Computed values

Within r²SCAN+rVV10, averaged at 300 K, NbS2ICl (space group Cm) is found to have a mean hole effective mass mh* of 2.05 m_0. Ca3N2H4 (space group R-3m, #166) was studied in r²SCAN+rVV10, averaged at 300 K, where its mean hole effective mass mh* equals 1.10 m_0. Within r²SCAN, averaged at 300 K, Zr2Pd2InSb (space group I-42d, #122) is found to have a mean hole effective mass mh* of 1.02 m_0. Within r²SCAN, averaged at 300 K, In3BS3 (space group P2_1/m, #11) is found to have a mean hole effective mass mh* of 1.01 m_0. Y2CBr2 (space group R-3m, #166) was studied in a calculation of effective masses (r²SCAN on HSE06+D3's structure, without spin-orbit coupling), where its mean hole effective mass mh* equals 1.73 m_0, its electron effective mass for density of states calculations equals 2.49 m_0, its r2SCAN electron effective mass mn* (minimum over directions) equals 0.38 m_0, its electron effective mass in the heaviest direction equals 16.98 m_0, its energy of the next band above the CBM at the same k-point, relative to the CBM equals 3.33 eV and its valence-band DOS effective mass equals 5.27 m_0. Within r²SCAN, averaged at 300 K, LiSbO3 (space group Pnna, #52) is found to have a mean hole effective mass mh* of 2.58 m_0. Within r²SCAN, averaged at 300 K, WSi2N4 (space group R3m, #160) is found to have a mean hole effective mass mh* of 1.08 m_0. In2SeS (space group Pmma, #51) was studied in r²SCAN+rVV10, averaged at 300 K, where its mean hole effective mass mh* equals 0.33 m_0. Within r²SCAN+rVV10, averaged at 300 K, RbI2Cl (space group R3m, #160) is found to have a mean hole effective mass mh* of 1.41 m_0. Ba2AuO3 (space group C2/m, #12) was studied in r²SCAN, averaged at 300 K, where its mean hole effective mass mh* equals 0.50 m_0. Within a calculation of effective masses (r²SCAN on HSE06's structure, without spin-orbit coupling), tetragonal LiInO2 is found to have a mean hole effective mass mh* of 1.32 m_0, an electron effective mass for density of states calculations of 0.30 m_0, a m*e along the lightest axis of 0.30 m_0, an electron effective mass in the heaviest direction of 0.31 m_0, an energy of the next band above the CBM at the same k-point, relative to the CBM of 3.59 eV and a valence-band DOS effective mass of 5.31 m_0. TlAlS2 (space group I4/mcm, #140) was studied in r²SCAN+rVV10, averaged at 300 K, where its mean hole effective mass mh* equals 0.643 m_0. BiCl3 (space group R32, #155) was studied in r²SCAN+D4, averaged at 300 K, where its mean hole effective mass mh* equals 0.72 m_0. defect chalcopyrite HgAl2S4 was studied in a calculation of effective masses (r²SCAN on HSE06's structure, without spin-orbit coupling), where its mean hole effective mass mh* equals 2.32 m_0, its electron effective mass for density of states calculations equals 0.29 m_0, its m*e along the lightest axis equals 0.25 m_0, its electron effective mass in the heaviest direction equals 0.42 m_0, its energy of the next band above the CBM at the same k-point, relative to the CBM equals 1.48 eV and its valence-band DOS effective mass equals 6.75 m_0. Within r²SCAN, averaged at 300 K, TeO2 (space group P-42_1m, #113) is found to have a mean hole effective mass mh* of 1.68 m_0. Within r²SCAN+rVV10, averaged at 300 K, NbVS6 (space group P-1, #2) is found to have a mean hole effective mass mh* of 2.54 m_0.